Computed values

DD-PBE0 on HSE06 geometries run on cubic C (Fd-3m), O–Sn defect pair (O_C–Sn_C), charge -1, spin 1/2, about C1 symmetry, nucleus: C with 3 C at 1.48 to 1.54 Å and 1 Sn at 2.22 Å, 2.97 Å from the atom with the most spin finished: isotropic ¹³C hyperfine coupling a = 27.0 MHz, axial ¹³C hyperfine coupling b (A∥ = a + 2b) = 5.26 MHz, net spin on the atom (in its Voronoi cell) = 0.042 electrons
PBEsol on HSE06 geometries run on 4H-SiC, pair made of vanadium at the Si position and a H interstitial defect, 4H polytype, charge +1, spin 1/2, on the quasi-cubic site of Si, about C1 symmetry, nucleus: C with 4 Si at 1.85 to 1.89 Å, 3.95 Å from the atom with the most spin finished: isotropic ¹³C hyperfine coupling a = 12.0 MHz, axial ¹³C hyperfine coupling b (A∥ = a + 2b) = 1.42 MHz, net spin on the atom (in its Voronoi cell) = 0.013 electrons